Sr2La2CoFeO8 (Amm2)
functional: DFT-r2SCAN
calculated minimum direct band gap: 1.59 eV

ordered Ga0.5Al0.5Sb (R3m)
functional: DFT-HSE06
calculated minimum direct band gap: 1.00 eV
calculated band gap with SOC: 0.77 eV
mass density: 4.85 g/cm3
energy above the convex hull of competing phases: 3 meV/atom